DFT results

HSE predicts that a neutral Rh interstitial (Rh<sub>i</sub>) in CoGa<sub>4</sub>LaRh<sub>2</sub> (R-3m, rhombohedral) (pure-element reservoirs, 32-atom supercell) (remark: doubtful: it includes the strain energy of another functional's geometry) has a defect formation energy of 0.34 eV.

r²SCAN predicts that the neutral H interstitial (H<sub>i</sub>) in Ag<sub>3</sub>C<sub>6</sub>CdKN<sub>6</sub> (P312, trigonal) (pure-element reservoirs, 34-atom supercell) (remark: doubtful: it relaxed to a cell whose proportions differ from the given one's by over 8%) has a defect formation energy of 1.52 eV.

PBEsol+D3 predicts that a neutral In vacancy (V<sub>In</sub>) in CuIn<sub>2</sub>LiSe<sub>4</sub> (I-42m, tetragonal) (pure-element reservoirs, 32-atom supercell) (remark: doubtful: it includes the strain energy of another functional's geometry) has a defect formation energy of 4.01 eV.

TM predicts that a neutral Al vacancy (V<sub>Al</sub>) (site 2 of 2) in Al<sub>2</sub>Ga<sub>6</sub>NP<sub>7</sub> (Cm, monoclinic) (pure-element reservoirs, 48-atom supercell) (remark: doubtful: it includes the strain energy of another functional's geometry) has a defect formation energy of 4.63 eV.

HSE predicts that neutral B on the Si site (B<sub>Si</sub>) in T2-B<sub>2</sub>SiTa<sub>5</sub> (I4/mcm, tetragonal) (pure-element reservoirs, 32-atom supercell) (remark: doubtful: it includes the strain energy of another functional's geometry) has a defect formation energy of 1.60 eV.

GGA-PBEsol predicts that a neutral In vacancy (V<sub>In</sub>) (site 2 of 2) in I<sub>5</sub>In<sub>4</sub>Tl (C2/m, monoclinic) (pure-element reservoirs, 30-atom supercell) has a defect formation energy of 0.51 eV.

DFT-LDA predicts that a neutral Ir vacancy in Ir2AuZn4 (Cmmm) (28-atom cell, from the pure elements) (remark: doubtful: it includes the strain energy of another functional's geometry) has a defect formation energy of 2.36 eV.

r2SCAN+rVV10 gives a neutral Al vacancy (V<sub>Al</sub>) (next to 4 Al, 4 Ni and 4 Ti) in Al<sub>5</sub>Ni<sub>2</sub>TaTi<sub>2</sub> (P4/mbm, tetragonal) (pure-element reservoirs, 40-atom supercell) a defect formation energy of 1.60 eV.